Calculated properties

| Crystal | Space group | System | Functional | Remark | Result |
|---|---|---|---|---|---|
| extra Ir atom in hydrogenated amorphous silicon carbide (SiC:H) with 42% H | - | charge q = +1, E$_{F}$ − E$_{VBM}$ = E$_{g}$/2, mean of the per-cell minimum-energy sites | PBEsol on r2SCAN geometries | not checked against measurements; the glass is a bond-switching model | E$_{sol}$ vs. bulk Ir 1.67 eV; solution energy relative to a free Ir atom -6.71 eV |
| Nb | Im$\bar{3}$m, #229 | interstitial Ir atom | RPBE on r2SCAN geometries | not checked against measurements | E$_{sol}$(Ir) vs. bulk Ir 1.90 eV |
| Ti2CN | I41/amd | Mn on Ti's site, an ordered alloy | RPBE on r2SCAN geometries | not checked against measurements | solution energy of Mn relative to bulk Mn and bulk Ti 3.08 eV |
| surplus Ni atom in BPSG with three B and two P atoms per 14 Si atoms | - | charge q = -1, E$_{F}$ − E$_{VBM}$ = E$_{g}$/2, mean of the per-cell minimum-energy sites | HSE06 on r2SCAN geometries | not checked against measurements; the glass is a bond-switching model | solution energy relative to a free Ni atom -0.04 eV |
| Mo2C | Pbcn | Ag on C's site | optB86b-vdW on r2SCAN geometries | not checked against measurements | Ag impurity formation energy, referenced to bulk Ag and diamond 7.27 eV |
| B$_{2}$Zr | P6/mmm, #191 | interstitial Pt atom | optB86b-vdW on r2SCAN geometries | not checked against measurements; may not be converged with the cell's size; it pushes an atom of B off its site | E$_{sol}$(Pt) vs. bulk Pt 7.23 eV |
| AlRh | Pm$\bar{3}$m, #221 | vanadium substituting for Rh, chemical-potential range limited by precipitation of the pure elements or by vacancies forming spontaneously, without other compounds as competing phases | optB86b-vdW on r2SCAN geometries | not checked against measurements | dissolution energy of V from bulk V (Rh-rich) 2.04 eV; dissolution energy of V from bulk V (Al-rich) 0.30 eV |
| IrSi | Pnma | interstitial Ag | RPBE on r2SCAN geometries | not checked against measurements; it pushes an atom of Ir off its site | E$_{sol}$(Ag) vs. bulk Ag 2.72 eV |